First-principles data

| Formula | Symmetry | Case | Functional | Remark | Result |
|---|---|---|---|---|---|
| wurtzite ZnO | - | point defect Mg_Zn, charge 0, C3v symmetry, local vibrational mode: the 2nd highest of 2, in a phonon gap | DFT-r2SCAN | its lab check passed, but had no case like this | isotope shift of the harmonic wavenumber (²⁶Mg in place of ²⁴Mg at the defect's Mg) -4.6 cm-1 |
| 4H-SiC | P63mc | interstitial C next to interstitial N, 4H polytype, charge -1, C1 symmetry, local vibrational mode: the 6th highest of 7, in a phonon gap | DFT-r2SCAN | its lab check passed, but had no case like this | isotope shift of the harmonic wavenumber (¹⁵N in place of ¹⁴N at the defect's N) -3.0 cm-1 |
| quartz (SiO2) | P3_221, No. 154 | (C_Si–Mg_Si) defect complex, charge -2, C1 symmetry, local vibrational mode: the 2nd highest of 4, mostly of atoms other than the defect's C, in a phonon gap | DFT-r2SCAN | its lab check passed, but had no case like this | isotope shift of the harmonic wavenumber (¹³C in place of ¹²C at the defect's C) -3.1 cm-1 |
| monoclinic ZrO2 | - | point defect N_O, charge +4, at a 3-fold site of O, C1 symmetry, local vibrational mode: the 2nd highest of 2, an asymmetric O-N-O stretch | DFT-r2SCAN | its lab check passed, but had no case like this | isotope shift of the harmonic wavenumber (¹⁵N in place of ¹⁴N at the defect's N) -18.7 cm-1 |
| ZnGaInO4 | P2/m, No. 10 | (Si_Ga–O_i) defect complex, Ga and Zn ordered in rows, charge -1, C1 symmetry, local vibrational mode: the 4th highest of 4, mainly a stretch of O-Si | DFT-r2SCAN | its lab check passed, but had no case like this | isotope shift of the harmonic wavenumber (³⁰Si in place of ²⁸Si at the defect's Si) -4.4 cm-1; isotope shift of the harmonic wavenumber (¹⁸O in place of ¹⁶O at an O 1.72 Å from the defect's Si) -21.7 cm-1 |
| HfSiO4 | I41/amd | vacancy of Hf next to interstitial H, charge -1, C1 symmetry, local vibrational mode: the highest of 3 found about its light atoms, mainly a stretch of O-H | DFT-r2SCAN | further local modes may be missing | isotope shift of the harmonic wavenumber (D in place of the defect's H) -954.0 cm-1; harmonic H/D wavenumber ratio (D in place of the defect's H) 1.372; isotope shift of the harmonic wavenumber (¹⁸O in place of ¹⁶O at an O 0.98 Å from the defect's H) -11.8 cm-1 |
| diamond cubic Si | - | (N_Si–O_i) defect complex, charge -1, C1 symmetry, local vibrational mode: the highest of 4, an asymmetric Si-O-Si stretch | DFT-r2SCAN | - | isotope shift of the harmonic wavenumber (¹⁸O in place of ¹⁶O at the defect's O) -48.9 cm-1 |
| α-Al2O3 | R-3c, No. 167 | (C_O–N_O) defect complex, charge +3, C1 symmetry, local vibrational mode: the highest of 2, shared by the defect's C and N | DFT-r2SCAN | its lab check passed, but had no case like this | isotope shift of the harmonic wavenumber (¹⁵N in place of ¹⁴N at the defect's N) -22.5 cm-1; isotope shift of the harmonic wavenumber (¹³C in place of ¹²C at the defect's C) -31.4 cm-1 |